Computed values

| formula | symmetry | system | method | remark | γ_surf [J m-2] |
|---|---|---|---|---|---|
| AuAg3 (001) surface | Pmmn | 5.0 Å thick layer | GGA-PBE | doubtful: it includes the strain energy of another functional's geometry | 0.97 |
| Li2AgP (0001) surface | P6_3/mmc | 15.2 Å thick layer | GGA-PBEsol | - | 0.49 |
| CdHgSSe (11-20) surface | P3m1 | 6.3 Å thick layer | GGA-PBE | doubtful: it includes the strain energy of another functional's geometry | 0.19 |
| Sc2Pb (10-10) surface | P6_3/mmc | 17.8 Å thick layer | DFT-LDA | doubtful: it includes the strain energy of another functional's geometry | 1.33 |
| HfZrN2 (11-20) surface | P-6m2 | 9.4 Å thick layer | GGA-PBEsol | - | 2.82 |
| TaNi3 | Pmmn | (100) surface, 8.4 Å film | GGA-PBEsol | - | 2.57 |
| lithium calcium silicate (100) surface | I-42m | 10.1 Å thick layer | DFT-LDA | doubtful: it includes the strain energy of another functional's geometry | 1.36 |
| corundum-type indium(III) oxide (0001) surface | R-3c | 4.9 Å thick layer | SevenNet-0 (machine-learned potential) | - | 1.02 |